DFT results

Q: What does DFT (PBE) give for a (100)-oriented film of ordered Ga0.4Al0.6As (parent-cubic {110} orientation, with a thickness of about 8 Å)?
A: The lattice parameter a is 5.731 Å, the b-axis lattice constant is 20.30 Å, the mean NN distance is 2.462 Å and the z_max − z_min of the atomic positions is 6.625 Å.

Task: estimate the DFT (PBEsol) result for lead on the indium site in Al2GaInO6 [Cm] (substituted fraction x = 1/4).
Answer: lattice parameter a 12.30 Å, b-axis lattice constant 3.042 Å, lattice parameter c 5.879 Å, average of the 4 shortest interatomic distances from the doping site 2.131 Å and change in average atomic volume 0.428 %

Task: estimate the Stillinger-Weber (force field) result for a freestanding sheet of SSe5W3 (remark: doubtful: the cell and its end members may not have kept one structure).
Answer: mixing enthalpy ΔH_mix with respect to WSe2 and WS2 in the same 2D structure 4.841 meV atom⁻¹

Task: estimate the DFT (PBEsol) result for SrCa7 [P-6m2].
Answer: E_form 0.01 eV per atom

Q: What does HSE06@PBE give for a sheet of Hf2SnS3O3 (remark: doubtful)?
A: The ionization potential is 6.36 eV.

Q: What does PBE+D3(BJ) give for a freestanding sheet of HfSe2SnTe2 [Pm] (1-layer)?
A: The E_form is -0.52 eV per atom.

Q: What does DFT (PBEsol) give for Fe7Ru [P-6m2] (remark: doubtful)?
A: The density of states N(E) averaged over approximately E_F ± 0.4 eV is 1.223 states/eV per atom.

Q: What does PBE+D3(BJ) give for ordered W0.25Mo0.75S2 [Pm]?
A: The calculated band gap is 0.81 eV.

Q: What does vdW-DF-C09 give for the (11-20) surface of Pb4SnTe5 [R-3m] (9.1 Å film)?
A: The electron affinity (EA) is 3.88 eV.

Q: What does DFT (PBE) give for a neutral molybdenum vacancy in ordered Mo0.5W0.5O3 [P4mm] (32-atom supercell, referenced to the pure elements)?
A: The ΔE_f is 15.40 eV.

Task: estimate the DFT-LDA result for Al6NiRu [P-6m2].
Answer: lattice parameter a 4.177 Å and lattice parameter c 7.622 Å

Task: estimate the PET-OMat-S (machine-learned potential) result for bismuth selenide chloride [Pnma].
Answer: volume per atom 34.5 Å³ per atom

Q: What does DFT (r2SCAN) give for InAlO3 [R3c]?
A: The hole effective mass (harmonic mean over directions) is 2.738 m_0.

Q: What does DFT (PBE) give for germanium on the indium site (next to 3 P and 1 Sb) in AsIn4P2Sb [R3m] (substituted fraction x = 1/16)?
A: The lattice parameter a is 4.370 Å, the lattice parameter c is 42.75 Å, the average of the 4 shortest interatomic distances from the doping site is 2.595 Å and the change in average atomic volume is -0.562 %.

Q: What does SevenNet-0 (machine-learned potential) give for ordered W0.5Mo0.5Si2 [C2/m]?
A: The E_form is -0.49 eV per atom.

Q: What does PBE+D3(BJ) give for ordered WS1.5Te0.5 [Pmn21]?
A: The lattice parameter a is 3.236 Å, the b-axis lattice constant is 5.567 Å and the lattice parameter c is 12.73 Å.

Task: estimate the DFT (r2SCAN) result for ordered FeTe1.5Se0.5 [Pm].
Answer: volume per atom 20.1 Å³ per atom

Task: estimate the hybrid DFT (HSE06) result for a sheet of Bi5Sb3S6Se6 (remark: doubtful).
Answer: electron affinity (EA) 4.51 eV

Q: What does PBE+D3(BJ) give for a freestanding sheet of 2H-SSeW (1-layer)?
A: The energy of cleavage is 0.60 J/m².

Task: estimate the DFT (PBE) result for a fcc gold(111) slab (film 14.4 angstroms in thickness).
Answer: density of states N(E) averaged over approximately E_F ± 0.2 eV 0.299 states/eV per atom

Task: estimate the DFT (PBEsol) result for LaNbO8Si2 [I-4m2] (remark: without LO-TO splitting).
Answer: ω_max(Γ) 1031 cm^-1

Q: What does DFT-LDA give for arsenic on the silicon site (site 3 of 10) in Ge2Si5 [R3m] (substituted fraction x = 1/30)?
A: The calculated widest DOS gap near the Fermi level E_F is 0.348 eV and the calculated HOMO-LUMO gap is 0.000 eV.

Task: estimate the PET-OMAD-S+D3(BJ) (machine-learned potential) result for the (11-20) surface of Sc2InAlN4 [P3m1] (6.9 Å film).
Answer: γ_surf 1.89 J/m²

Task: estimate the vdW-DF-cx result for iron on the iridium site in IrRu3 [P-3m1] (doped with 25% iron).
Answer: density of states N(E) averaged over approximately E_F ± 0.4 eV 0.919 states/eV per atom, spin polarization P close to the Fermi level -1.82 %, total spin magnetic moment of the cell 2.101 μB and max. atomic spin moment m_s 2.332 μB